Simulation summary

Q: What does binary-encounter-Bethe (BEB) theory on G0W0 levels//ωB97X-D3(BJ) give for gaseous SnHI3 (name: hydridotriiodotin) (remark: this method missed its lab check)?
A: The maximum of the total ionization cross section σ_ion(E) for electron collisions is 21.0 Å².

Task: estimate the binary-encounter-Bethe (BEB) theory on G0W0 levels//ωB97X-D3(BJ) result for gaseous RuOCl (name: chlorooxoruthenium) (remark: not checked against measurements; a ground state's spin is unsure).
Answer: maximum of the total ionization cross section σ_ion(E) for electron collisions 10.6 Å² and electron energy at the peak of the ionisation cross section 78 eV

Q: What does binary-encounter-Bethe (BEB) theory on G0W0 levels//ωB97X-D3(BJ) give for gaseous Co(CO)2 (name: dicarbonylcobalt) (remark: not checked against measurements)?
A: The maximum of the total ionization cross section σ_ion(E) for electron collisions is 10.9 Å² and the electron energy at the peak of the ionisation cross section is 100 eV.

Task: estimate the binary-encounter-Bethe (BEB) theory on G0W0 levels//ωB97X-D3(BJ) result for gaseous MoO(OEt) (name: ethoxooxomolybdenum) (remark: not checked against measurements).
Answer: maximum of the total ionization cross section σ_ion(E) for electron collisions 14.5 Å² and electron energy at the peak of the ionisation cross section 79 eV

Q: What does binary-encounter-Bethe (BEB) theory on G0W0 levels//ωB97X-D3(BJ) give for gaseous Al(iBu)Cl2 (name: dichloro(isobutyl)aluminium) (remark: this method missed its lab check)?
A: The maximum of the total ionization cross section σ_ion(E) for electron collisions is 21.0 Å².

Task: estimate the binary-encounter-Bethe (BEB) theory on G0W0 levels//ωB97X-D3(BJ) result for gaseous BMe2(OH2) (name: aquadimethylboron) (remark: this method missed its lab check).
Answer: maximum of the total ionization cross section σ_ion(E) for electron collisions 12.1 Å²

Q: What does binary-encounter-Bethe (BEB) theory on G0W0 levels//ωB97X-D3(BJ) give for gaseous ZnH(SMe) (name: hydrido(methanethiolato)zinc) (remark: this method missed its lab check)?
A: The maximum of the total ionization cross section σ_ion(E) for electron collisions is 10.8 Å².

Task: estimate the binary-encounter-Bethe (BEB) theory on G0W0 levels//ωB97X-D3(BJ) result for gaseous CF2BrCF2Br (name: 1,2-dibromotetrafluoroethane) (remark: this method missed its lab check).
Answer: maximum of the total ionization cross section σ_ion(E) for electron collisions 15.0 Å²

Q: What does binary-encounter-Bethe (BEB) theory on Hartree-Fock orbitals with an ωB97M-V threshold give for gaseous Bi(OH)3 (name: trihydroxobismuth) (remark: this method missed its lab check)?
A: The maximum of the total ionization cross section σ_ion(E) for electron collisions is 8.99 Å².

Task: estimate the binary-encounter-Bethe (BEB) theory on Hartree-Fock orbitals with an ωB97M-V threshold result for gaseous AlCl2(NHMe) (name: dichloro(methylamido)aluminium) (remark: this method missed its lab check).
Answer: maximum of the total ionization cross section σ_ion(E) for electron collisions 13.6 Å²

Q: What does binary-encounter-Bethe (BEB) theory on G0W0 levels//ωB97X-D3(BJ) give for gaseous Mo(C4H6)(CO) (name: (butadiene)(carbonyl)molybdenum) (remark: not checked against measurements)?
A: The maximum of the total ionization cross section σ_ion(E) for electron collisions is 21.6 Å² and the electron energy at the peak of the ionisation cross section is 70 eV.

Task: estimate the binary-encounter-Bethe (BEB) theory on G0W0 levels//ωB97X-D3(BJ) result for gaseous Hf(OMe)4(SMe2) (name: (dimethyl sulfide)tetramethoxohafnium) (remark: not checked against measurements).
Answer: maximum of the total ionization cross section σ_ion(E) for electron collisions 35.2 Å² and electron energy at the peak of the ionisation cross section 77 eV